## initially bare GaN(10-10), after adsorbing 3.0 HCl per nm², reaction HCl(g) → HCl(surface, split or whole), 0.99 nm² cell
(RPA+rSE)@PBEsol//r2SCAN+rVV10 results
remark: not checked against measurements
cumulative average reaction energy up to this coverage, starting from zero: -3.02 eV

## Hf₀.₅Zr₀.₅O₂:Ti (Pca2₁, Ti on 25% of cation sites), zero stress, one Hf₁₂Zr₁₂Ti₈O₆₄ SQS supercell, coherent switching, oxygen moving across the cation planes, Pbcm pathway
DFT-PBEsol results
remark: the same calculation in r2SCAN+rVV10 missed its lab check; real films switch at far lower fields
forward-switching intrinsic Ec, from the steepest gradient of the energy–polarization path: 13.1 MV/cm
intrinsic Ec from the steepest slope of the path (backward): 13.1 MV/cm

## fluorosilicate glass (SiOF) with 7% F (modelled as Si36F8O68), reaction Si-F + H2 → Si-H + HF of one molecule with one Si-F bond, at one 1.59 Å bond picked for a low transition state, with the attacked Si bonded to F at 1.59, O at 1.61, O at 1.61 and O at 1.61 Å, and the leaving F to 1 Si
r2SCAN+rVV10 results
remark: the glass is a bond-switching model
calculated Eg (Γ point, unreacted cell without the molecule): 6.39 eV
calculated cell bandgap at the Γ point with the molecule adjacent, prior to reaction: 6.43 eV
calculated Eg(Γ) at the transition state: 6.42 eV
calculated HOMO–LUMO gap of the product cell at Γ: 6.43 eV

## YAG (Y3Al5O12) (Ia-3d), Ti on Y's site
DD-RSH-CAM results
remark: less sure for a partly filled d or f shell; the host's gap may be too wide; this method missed its lab check
(+/0) level relative to the valence band maximum: 3.76 eV
(+/0) level's depth below the conduction band minimum: 4.33 eV
(0/−) level relative to the valence band maximum: 5.95 eV
(0/−) level's depth below the conduction band minimum: 2.13 eV

## amorphous WO₃ slab with a surface OH density of 4.1 per nm², modeling the native oxide on tungsten, reaction [C4H12NSi]H* + MoO2Cl2 → [C4H12NSi]MoO2Cl* + HCl at a full inhibitor layer of bis(dimethylamino)dimethylsilane (bound by SiMe2(NMe2)2 + 2 H* → SiC4H13N* + C2H7N; 2.0 per nm²), simulation cell cross-section 1.46 nm²
r2SCAN+rVV10 results
remark: not checked against measurements; from a constrained structure, not a true saddle; one patch of a glass that a learned potential made; other bonds change too; the reference layer relaxed to a lower form
transition-state energy relative to the separated reactants: 0.03 eV
Ea from the adsorbed state: 0.91 eV

## gas-phase dissociative ionization e⁻ + SnCl3(NEt2) → SnCl3⁺ + NEt2 + 2 e⁻
PBE0-D3(BJ)//ωB97X-D3(BJ) results
remark: not checked against measurements
0 K thermochemical threshold energy: 11.06 eV

## Mg-doped polar orthorhombic Hf₀.₅Zr₀.₅O₂ (Pca2₁) with Mg on 3.12% of cation sites and charge-compensating vacancies on 1.56% of O sites, ε_biax = +2%, (111) film, one Zr₁₆Hf₁₅MgO₆₃ SQS, monodomain, axes: 1 long, 3 along P (P = 0 in fluorite)
DFT (LDA) results
remark: not checked against measurements
clamped-film piezoelectric coefficient d33,f along the film normal: 2.88 pm/V

## gaseous Nb(NtBu)F⁻, quartet, anion of: (tert-butylimido)fluoroniobium
ωB97X-D3(BJ) results
remark: a ground state's spin is unsure
E_ZPE: 3.453 eV

## reaction [Ti(OH)₄(H₂O)₂] + C₆H₆O ⇌ [Ti(C₆H₅O)(OH)₃(H₂O)] + 2 H₂O in aqueous solution, ligand, in any protonation state: phenolate
r2SCAN-D4/SMD//B3LYP-D4 with no outer waters results
remark: not checked against measurements, and ωB97M-V/SMD's mean absolute error on binding constants is 8.1 log units
base-10 logarithm of the equilibrium constant at 25 °C: 1.9

## substitutional Hf at the Al site 5.5 Å below the Al-terminated γ-TiAl(110) surface, reference cell for Miller indices: 4 atoms
RPBE on rescaled rev-vdW-DF2 geometries results
remark: the same calculation in rev-vdW-DF2 missed its lab check on pure metals
E_sub (Hf replacing Al, solid Hf and Al as references): 1.38 eV

## gaseous Be(BH4)2 in the saturated vapor over solid Be(BH4)2, I41cd chain phase, primitive cell of 8 formula units
r2SCAN+rVV10//rev-vdW-DF2 results
remark: the same calculation in rev-vdW-DF2 missed its lab check on differences between like compounds; melting and decomposition are ignored
amount fraction at the temperature at which the equilibrium vapour pressure is 1 Torr: 1

## gaseous Fe(CO)2(NO)2, name: dicarbonyldinitrosyliron
r2SCAN-D4//ωB97X-D3(BJ) results
remark: not checked against measurements
vertical ionization potential: 8.34 eV
adiabatic ionisation potential (AIP): 8.27 eV
EA (vertical): 0.95 eV
adiabatic electron affinity: 1.95 eV

## Si(100)-(2×1), with one H on each dimer atom versus amorphous Si3N4 with 4.3 NH2 and 4.3 NH per nm², initial uptake of SiH3(NSi2H6) with no inhibitor, precursor partial pressure 10 Pa
transition-state theory on ωB97M-V//r2SCAN+rVV10 (no better than guessing on published processes) results
remark: r2SCAN+rVV10 missed its lab check on sticking probabilities; first steps on ideal surfaces, not a film's selectivity; one patch of a glass that a learned potential made; the slab has a lower form; this approach missed its lab check on selectivity; uptake on Si3N4 may be too low
log10 uptake rate ratio (H-terminated Si/Si₃N₄) at 150 °C: -11.1
log10 uptake rate ratio (H-terminated Si/Si₃N₄) at 250 °C: -9.1
log10 uptake rate ratio (H-terminated Si/Si₃N₄) at 350 °C: -7.8

## decomposition of surface-bound Ru(CH₂CHCH₂) to surface-bound Ru(CH₂CHCH) and hydrogen adatom on Ru(0001)
rev-vdW-DF2 results
remark: this method puts whole depositions too far uphill
ΔE of reaction with adsorbates at infinite separation: -0.25 eV

## an O vacancy with added H near the interface of amorphous SiO2 on amorphous InGaZnO4, 0.7 Å into the amorphous InGaZnO4 from interface 2
DFT (r2SCAN) results
remark: one site in one model; the passivant doesn't stay bonded at the defect; its depth differs with its charge; this method missed its lab check
r(O-H) at charge +3: 0.977 Å
harmonic O-H bond-stretching frequency, q = +3: 3492 cm-1
anharmonic ν(O-H), q = +3: 3246 cm-1
harmonic ω(O-D) at charge state +3: 2542 cm-1
anharmonic O–D stretching-mode wavenumber (q = +3): 2412 cm-1

## dimerized Si(100) (2×1) fully covered by OH/H pairs, one per dimer, with the OH groups in line along one side of the row, C atom (in a molecule with no bond to the surface; bonded to 2 C and N) of intact adsorbed aniline, surface coverage 0.85 nm⁻²
HSE06 ΔSCF on r2SCAN+rVV10 geometries results
remark: not checked against measurements
C 1s core-level shift relative to C bonded to N and 2 C in gas-phase aniline: -0.87 eV

## wurtzite-structure ZnO with 41.7% of its cation sites occupied by Mg, fully relaxed, single Zn₂₈Mg₂₀O₄₈ SQS
DFT (LDA) results
remark: not checked against measurements
√(C33^D/ρ): 6.98 km s⁻¹

## amorphous indium-zinc oxide (1:3 In:Zn), O atom (bonded to 2 In and 2 Zn; 2.80 Å from the defect) at an O vacancy (charge +2; the missing O was bonded to 4 Zn; nearest metals Zn at 2.4 Å, Zn at 2.5 Å, Zn at 2.6 Å, Zn at 2.6 Å and Zn at 3.3 Å)
HSE06 on r2SCAN geometries results
remark: such values missed their lab check; a learned potential made the glass; includes a lasting rearrangement of the glass
¹⁷O quadrupole coupling C_Q (eQV_zz/h): -2.30 MHz

## bare Mo(110), reaction Mo(CO)6 → Mo(CO)5* + CO* at a full inhibitor layer of butanal (bound by butanal → C4H7O* + ½ H2; 5.9 per nm²), less one molecule per cell,, 1.54 nm² cell, gas at 10 Pa
transition-state theory on optB88-vdW//r2SCAN+rVV10 results
remark: not checked against measurements; with estimated vibrations
common logarithm of the net per-site reaction rate in s⁻¹ at 150 °C, competition from other reactions ignored: -18.6
common logarithm of the net per-site reaction rate in s⁻¹ at 250 °C, competition from other reactions ignored: -15.7
common logarithm of the net per-site reaction rate in s⁻¹ at 350 °C, competition from other reactions ignored: -13.8

## 3C-SiC, native silicon interstitial (Siᵢ), lowest-energy structure taken separately for each charge
DFT (r2SCAN) results
remark: not checked against measurements
relaxation volume (charge state +3, electron reservoir at the VBM): 9.4 Å^3
relaxation volume for q = +3, EF at the CBM: 8.0 Å^3
rate of change of the formation energy with equibiaxial tensile strain in (001), charge +3, Fermi level at the top of the valence band: -179 meV/%
strain derivative of the defect formation energy for uniaxial stress along [110] (tensile strain positive), charge state +3, EF at the VBM, minimum over defect orientations: -100 meV/%
upper limit over orientations of the formation energy vs. tensile strain slope, uniaxial stress along [110], charge +3, Fermi energy at the valence band edge: -90 meV/%

## shorted metal-ferroelectric-metal structure of Pca2_1 Hf₀.₅Zr₀.₅O₂(001) with Mo(110) as top and bottom electrodes, 8 cation planes thick, ordered alloy, bcc Mo strained to fit the film, abrupt single-domain model, polarization counted from cubic fluorite, with 1 O removed for each outermost cation at its top interface, polarized toward the top interface
RPBE on r2SCAN+rVV10 geometries results
remark: not checked against measurements
out-of-plane electric field in the film (negative when opposite to the polarization): -5.2 MV/cm

## a-Si₃N₄ surface bearing 4.3 NH₂ groups and 4.3 NH groups per nm², reaction [C5H7O2]* + Ru(EtCp)2 → EtCp* + [C5H7O2]Ru(EtCp) (Ru(EtCp)2 = bis(ethylcyclopentadienyl)ruthenium) at a full inhibitor layer of acetylacetone (enol) (bound by Hacac + NH2* → C5H7O2* + NH3; 3.4 per nm²), cell footprint 1.16 nm², gas pressure set to 10 Pa
transition-state theory on HSE06-D3(BJ)//r2SCAN+rVV10 results
remark: not checked against measurements; from a constrained structure, not a true saddle; its edge-sharing tetrahedra may be unusually reactive; one patch of a glass that a learned potential made; the slab has a lower form; with estimated vibrations
log10 of the surface reaction rate constant relative to the adsorbed state, k in s⁻¹, T = 250 °C: -66.2

## H/Ge(100)-(2×1) with H-Ge-Ge-H dimers, etch step (*Ge)GeF3 + HCl(g) → *GeH + GeClF3(g) (HCl breaking the last Ge-Ge back bond; once the site has reacted with 2 HF), supercell cross-section 1.28 nm²
r2SCAN+rVV10 results
remark: may include the relief of strain in an etched pit; other bonds change too
equilibrium length of the product's new Ge-H bond: 1.80 Å

## Co(C2H5)Cl adsorbed on Co(0001)
r2SCAN+rVV10//rev-vdW-DF2 results
remark: the same calculation in rev-vdW-DF2 missed its lab check
formation energy ΔEf with respect to solid cobalt and gaseous CH₄, HCl and H₂: 0.31 eV